Q: What does r2SCAN meta-GGA give for Ca2Ni7GaP3 (I-4m2)?
A: The nearest neighbours (Ni–P) is 2.18 Å, the nearest neighbours (Ni–Ga) is 2.46 Å, the nearest neighbours (Ni–Ni) is 2.46 Å and the nearest neighbours (Ca–P) is 2.88 Å.

Q: What does r2SCAN meta-GGA give for tetragonal Y2InSn (P4/mmm, no. 123)?
A: The resistivity times mean free path along worst axis is 17.7 ×10⁻¹⁶ Ω m².

Task: estimate the r²SCAN+rVV10 result for triclinic C20H14CuN10O14S4 (P-1, no. 2).
Answer: energy of formation -0.09 eV per atom

Task: estimate the r²SCAN+rVV10 result for rhombohedral Rb3Sc3PaTe8 (R-3m, no. 166).
Answer: magnetisation 0.021 T

Task: estimate the r²SCAN+rVV10 result for MnV2Se4S2 (R3m).
Answer: log moment slope with log volume 0.49 and hydrostatic bulk modulus 33.9 GPa

Task: estimate the r²SCAN+rVV10 shifted to the HSE06 gap result for cubic Zn4TeSe3 (P-43m, no. 215).
Answer: refractive index at long wavelengths 2.55, electronic permittivity 6.48, refractive index at 589 nm 2.80, onset of direct absorption at 1 per μm 2.16 eV, calculated onset above band gap 0.03 eV and onset of direct absorption at 10 per μm 3.67 eV

Q: What does r2SCAN meta-GGA give for Sc4Ru3Pt (R-3m)?
A: The width of hyperbolic range is 0.00 eV and the mean interband ε2 from 800 to 2500 nm is 15.

Task: estimate the r²SCAN+rVV10 result for trigonal BiPtTe (P3m1, no. 156).
Answer: elastic constant (C11) 100 GPa, elastic constant (C12) 48.1 GPa, elastic constant (C13) 43.6 GPa, elastic constant (C33) 65.1 GPa, elastic constant (C44) 18.3 GPa and elastic constant (C14) -10.2 GPa

Q: What does r2SCAN meta-GGA give for tetragonal Hf4Ni3As8 (P-4m2, no. 115)?
A: The nearest neighbours (Ni–As) is 2.27 Å, the nearest neighbours (As–As) is 2.69 Å and the nearest neighbours (Hf–As) is 2.83 Å.

Q: What does r²SCAN + spin-orbit coupling give for orthorhombic barium tellurite (BaTeO3) (Pnma, no. 62)?
A: The valence spin splitting is 0.00 meV, the valence spin splitting coefficient α is 0.00 eV Å, the conduction spin splitting is 0.00 meV and the conduction spin splitting coefficient α is 0.00 eV Å.

Q: What does r2SCAN meta-GGA give for LaIrCuGe2 (I-4m2)?
A: The nearest neighbours (Cu–Ge) is 2.47 Å, the nearest neighbours (Ir–Ge) is 2.47 Å and the nearest neighbours (La–Ge) is 3.26 Å.

Task: estimate the r2SCAN meta-GGA result for tetragonal MgAuGa5 (P4/mmm, no. 123).
Answer: volume 18.6 Å³ per atom

Task: estimate the r2SCAN meta-GGA result for orthorhombic Pd4Au5 (Immm, no. 71).
Answer: calculated band gap with spin-orbit coupling 0.00 eV

Q: What does r²SCAN+rVV10 shifted to the HSE06 gap give for tetragonal gallium(III) telluride (Ga2Te3) (I4_1md, no. 109)?
A: The refractive index at 589 nm (across c) is 3.17 and the refractive index at 589 nm (along c) is 3.01.

Q: What does r2SCAN meta-GGA give for MnCo4In (F-43m)?
A: The unscreened plasma energy of free electrons is 5.84 eV, the lowest plasmon is 14.96 eV, the plasmonic quality −ε1/ε2 at 633 nm is 0.46, the sunlight absorbed by an opaque piece is 31 %, the daylight through a 10 nm film is 28 % and the mean interband ε2 from 800 to 2500 nm is 38.

Q: What does r²SCAN+rVV10 give for KGe3As3 (Pnma)?
A: The band centre from the valence band top (filled shells, As 4s) is -10.78 eV, the electrons per atom (filled shells, As 4p) is 3.6 and the band centre from the valence band top (filled shells, As 4p) is -3.15 eV.

Task: estimate the r2SCAN meta-GGA result for CsCl-type VMn.
Answer: electrons per atom (filled shells, V 3d) 3.9, band centre from the Fermi level (filled shells, V 3d) -1.99 eV, electrons per atom (filled shells, Mn 3d) 5.8 and band centre from the Fermi level (filled shells, Mn 3d) -2.50 eV

Task: estimate the r2SCAN meta-GGA result for ScSbO4 (I41md).
Answer: electrons per atom (filled shells, Sc 3d) 1.1, band centre from the valence band top (filled shells, Sc 3d) -2.87 eV, electrons per atom (filled shells, Sb 5s) 0.7, band centre from the valence band top (filled shells, Sb 5s) -8.22 eV, electrons per atom (filled shells, Sb 5p) 1.1 and band centre from the valence band top (filled shells, Sb 5p) -4.87 eV

Q: What does r²SCAN+U+rVV10 shifted to the HSE06 gap give for monoclinic MgInTiCl6 (Cc, no. 9)?
A: The calculated onset above band gap is 0.11 eV, the onset of direct absorption at 10 per μm is 3.19 eV, the direct absorption at 589 nm is 0.00 per μm and the efficiency of an ideal solar cell 0.5 μm thick by direct absorption is 8.8 %.

Q: What does r2SCAN meta-GGA give for LiPdCd (P3m1)?
A: The states at the Fermi level is 0.27 per eV per atom.

Q: What does r2SCAN meta-GGA give for LuMnSi (Pnma)?
A: The energy of formation is -0.66 eV per atom.

Task: estimate the r2SCAN meta-GGA result for CaHfCu4Al2 (P-6m2).
Answer: states at the Fermi level 0.43 per eV per atom

Task: estimate the r2SCAN meta-GGA result for tetragonal Hf2CrZn (P4/mmm, no. 123).
Answer: states at the Fermi level per eV per atom of its element (Hf 5d) 0.68, states at the Fermi level per eV per atom of its element (Cr 3d) 0.95 and states at the Fermi level per eV per atom of its element (Zn 3d) 0.017

Q: What does r²SCAN+rVV10 give for monoclinic Y4BiTeSe2 (P2/m, no. 10)?
A: The field gradient Vzz (Bi) is -1.91 ×10²¹ V/m², the field gradient's asymmetry (Bi) is 0.90, the quadrupole coupling size (Bi) is 19.5 MHz, the highest NQR line (Bi) is 3.03 MHz, the field gradient Vzz (Te) is 5.58 ×10²¹ V/m² and the field gradient's asymmetry (Te) is 0.31.

Q: What does r²SCAN+rVV10 give for LiTl3Pu2S6 (C2/m)?
A: The volume is 25.2 Å³ per atom.

Task: estimate the r2SCAN meta-GGA result for Rb2PaO4 (I4/mmm).
Answer: spin polarisation of current -99 %

Q: What does r²SCAN+rVV10 give for La2SbTe (P4/mmm)?
A: The calculated band gap with spin-orbit coupling is 0.00 eV.

Q: What does r2SCAN meta-GGA give for rhombohedral PtZn6Ga12 (R-3, no. 148)?
A: The absorption of a small sphere in water (400 to 700 nm) is 7.1 μm²/μm³ and the absorption of a small sphere in water (700 to 1350 nm) is 2.0 μm²/μm³.

Q: What does r2SCAN meta-GGA give for Pt3ZnAl2 (P4/mmm)?
A: The absorption of a small sphere in water (400 to 700 nm) is 19 μm²/μm³ and the absorption of a small sphere in water (700 to 1350 nm) is 6.8 μm²/μm³.

Task: estimate the r2SCAN meta-GGA result for tetragonal Hf4RhAg (P4/mmm, no. 123) (remark: metallic, and in good metals electrons carry most of the heat).
Answer: electronic thermal conductivity by Wiedemann Franz at 300 K 34 W/(m K), bulk over shear modulus 2.26, longitudinal sound speed 4.07 km/s, transverse sound speed 2.15 km/s, mean sound speed 2.40 km/s, Debye temperature 265 K and minimum lattice thermal conductivity 0.64 W/(m K)

Q: What does r²SCAN+rVV10 give for monoclinic Tl3PmEr2Se6 (C2/m, no. 12)?
A: The mean electron mass is 0.74 electron masses.

Task: estimate the r2SCAN meta-GGA result for monoclinic Rh2Zn (C2/m, no. 12).
Answer: width of hyperbolic range 0.00 eV and mean interband ε2 from 800 to 2500 nm 60